Calculated properties

C15H8ClNO2 (P-1) was studied in r²SCAN+rVV10, where its G equals 6.0 GPa, its elastic modulus (E) equals 15.6 GPa, its Poisson coefficient equals 0.30, its density ρ equals 1.65 g/cm³, its incompressibility K equals 12.4 GPa and its Ranganathan–Ostoja-Starzewski anisotropy index equals 5.3. TiNiPdGa (F-43m) was studied in r2SCAN, where its G equals 28.3 GPa, its elastic modulus (E) equals 80.5 GPa, its Poisson coefficient equals 0.42, its density ρ equals 8.53 g/cm³, its incompressibility K equals 176 GPa and its Ranganathan–Ostoja-Starzewski anisotropy index equals 9.5. Within r2SCAN, Sc₂Co₃Si (P6₃/mmc) is found to have a G of 65.3 GPa, an elastic modulus (E) of 169 GPa, a Poisson coefficient of 0.29, a density ρ of 5.90 g/cm³, an incompressibility K of 135 GPa and a Ranganathan–Ostoja-Starzewski anisotropy index of 0.34. Within r2SCAN, Nb₁₀Ge₇ (P-31m) is found to have a G of 96.5 GPa, an elastic modulus (E) of 247 GPa, a Poisson coefficient of 0.28, a density ρ of 8.39 g/cm³, an incompressibility K of 186 GPa and a Ranganathan–Ostoja-Starzewski anisotropy index of 0.23. Within r²SCAN+U, ZnNiPdO₄ (Imma) is found to have a G of 61.5 GPa, an elastic modulus (E) of 165 GPa, a Poisson coefficient of 0.34, a density ρ of 6.48 g/cm³, an incompressibility K of 175 GPa and a Ranganathan–Ostoja-Starzewski anisotropy index of 0.40. Within r2SCAN, Pt₂Zn₁₃ (P-1) is found to have a G of 38.3 GPa, an elastic modulus (E) of 101 GPa, a Poisson coefficient of 0.31, a density ρ of 9.49 g/cm³, an incompressibility K of 83.9 GPa and a Ranganathan–Ostoja-Starzewski anisotropy index of 2.8. AlSb₂Se₂Cl₄ (P-1) was studied in r²SCAN+rVV10, where its G equals 5.8 GPa, its elastic modulus (E) equals 15.3 GPa, its Poisson coefficient equals 0.32, its density ρ equals 3.63 g/cm³, its incompressibility K equals 13.5 GPa and its Ranganathan–Ostoja-Starzewski anisotropy index equals 2.7. LaIr₂GaSi (P4/nmm) was studied in r2SCAN, where its G equals 50.7 GPa, its elastic modulus (E) equals 138 GPa, its Poisson coefficient equals 0.36, its density ρ equals 11.4 g/cm³, its incompressibility K equals 163 GPa and its Ranganathan–Ostoja-Starzewski anisotropy index equals 0.80. Within r²SCAN+rVV10, HgCdTeS (R3m) is found to have a G of 13.3 GPa, an elastic modulus (E) of 36.7 GPa, a Poisson coefficient of 0.38, a density ρ of 6.60 g/cm³, an incompressibility K of 50.0 GPa and a Ranganathan–Ostoja-Starzewski anisotropy index of 1.7. BaPdSi₃ (I4mm) was studied in r2SCAN, where its G equals 47.1 GPa, its elastic modulus (E) equals 118 GPa, its Poisson coefficient equals 0.26, its density ρ equals 5.46 g/cm³, its incompressibility K equals 80.9 GPa and its Ranganathan–Ostoja-Starzewski anisotropy index equals 0.22. Ti₈Ir₇Al₁₅ (Imm2) was studied in r2SCAN, where its G equals 100 GPa, its elastic modulus (E) equals 252 GPa, its Poisson coefficient equals 0.26, its density ρ equals 7.85 g/cm³, its incompressibility K equals 175 GPa and its Ranganathan–Ostoja-Starzewski anisotropy index equals 0.09. Ca₇Tl₃N₂ (Cmmm) was studied in r2SCAN, where its G equals 32.8 GPa, its elastic modulus (E) equals 79.9 GPa, its Poisson coefficient equals 0.22, its density ρ equals 5.21 g/cm³, its incompressibility K equals 46.8 GPa and its Ranganathan–Ostoja-Starzewski anisotropy index equals 0.45.